Computed values

crystal  system  theory  remark  result
a-Al0.62Y0.31La0.07O1.5  -  r2SCAN+rVV10  a learned potential made the glass  electronic dielectric constant 3.26; static dielectric constant 12.5
W37Zr63 metallic glass  -  r²SCAN  a learned potential made the glass  density 10.107 g/cm³; mean coordination 12.503; mean bond length 3.095 Å; formation energy 0.208 eV/atom
a-Zn0.71In0.29O1.145  -  r2SCAN+rVV10  a learned potential made the glass  mean Born charge (In) 3.17 e; mean Born charge (O) -2.12 e; mean Born charge (Zn) 2.11 e
a-As16S59.6Sb13Te11.4  -  a learned potential  -  density 3.660 g/cm³; number density 35.876 atoms/nm³
a-Sn0.8Hf0.2O2  -  r2SCAN+rVV10  a learned potential made the glass  mean Born charge (Hf) 4.92 e; mean Born charge (O) -2.15 e; mean Born charge (Sn) 4.15 e
a-Si0.63Ca0.25B0.12OxNy (N/(N+O) = 0.59)  -  r²SCAN  a learned potential made the glass  static dielectric constant 9.054
amorphous InGaZnO4  interstitial C, mean over sites  HSE06  this method failed its lab check; a learned potential made the glass; often metastable; the carrier often lies away from the defect  transition level above valence band (0/-2) 3.55 eV; transition level below conduction band (0/-2) -0.85 eV
amorphous Si oxynitride with 69% N  -  r2SCAN+rVV10  a learned potential made the glass  Cahill-Pohl minimum thermal conductivity at 300 K 1.5 W/(m K); Cahill-Pohl minimum thermal conductivity at high temperature 2.1 W/(m K); longitudinal speed of sound 9.05 km/s; transverse speed of sound 5.23 km/s